DFT results

DFT-PBEsol predicts that Mo substituting for Al at the Σ3 (111)[1-10] symmetric tilt grain boundary in CsCl-type IrAl (one solute atom per 0.62 nm²) (remark: not checked against measurements; the fracture surfaces are metastable) has an effect of solute on work of separation, per solute atom, Rice-Wang (positive = cohesion-enhancing, negative = embrittling), ground-state solute site on either fracture surface of 0.40 eV.

DFT-PBEsol predicts that Ru at the Rh(111)/Ti(0001) coincidence interface (areal solute density 1/1.00 nm⁻², commensurate 16:13 surface cells, θ = 13.9°, ε(Ti) = 1.6%, 1.6%) (remark: the same calculation in r2SCAN missed its lab check; an idealized interface, with no sites tried inside the Ti; a lower structure may exist; the conductor would break within itself first) has a solute-induced change in the work of separation per solute atom in the Rice-Wang model, solute on the Ti side after fracture (negative = embrittling) of -0.36 eV.

DFT-PBEsol gives substitutional Cl on the Si site at the Si-terminated NiSi₂(111)/Ta-terminated WC-type TaN(0001) coincidence interface (one solute atom per 0.88 nm², with TaN strained -1% and -1% to fit a 7:12 surface-cell match at 10.9° rotation) (remark: the same calculation in r2SCAN missed its lab check; an idealized interface, with no sites tried inside the TaN; the conductor would break within itself first) an effect of solute on work of separation, per solute atom, Rice-Wang (positive = cohesion-enhancing, negative = embrittling), TaN-side fracture surface carrying the solute of -4.04 eV.

RPBE gives interstitial H at the (011) twin boundary in C54 TiSi₂ (one impurity atom per 1.13 nm², a being the shortest cell edge and c the longest) (remark: not checked against measurements; the fracture surfaces are metastable; may depend strongly on the coverage) a Δ(2γ_int) per solute atom in the Rice-Wang model, solute in the as-cleaved position (negative = embrittling) of -0.62 eV.